{"compound": "bare Ge(100), with buckled dimers (p(2×2))", "system": "C atom (in C4H12NSi; bonded to 2 H, N and C; one of 2 alike) of the adsorbed product of the step SiH2(NEt2)2 → SiH2(NEt2)* + NEt2*, coverage 0.78 per nm²", "method": "PBEsol ΔSCF on r²SCAN+rVV10 geometries", "remark": "not checked against measurements; the product may have lower forms", "C 1s binding energy shift relative to the C bonded to 2 H, N and C in SiH2(NEt2)2 vapor [eV]": -0.90}
{"compound": "H-terminated Si(100)-(2×1) (one H per dimer atom)", "system": "C atom (in C5H7NiO2; bonded to H and 2 C) of the adsorbed product of the step Si-H* + Ni(acac)2 → Si-Ni(acac)* + Hacac, adsorption density 0.85 nm⁻²", "method": "HSE06 ΔSCF on r²SCAN+rVV10 geometries", "remark": "not checked against measurements; the product may have lower forms", "core-level C 1s binding-energy shift (relative to C bonded to H and 2 C in gaseous Ni(acac)2) [eV]": -1.02}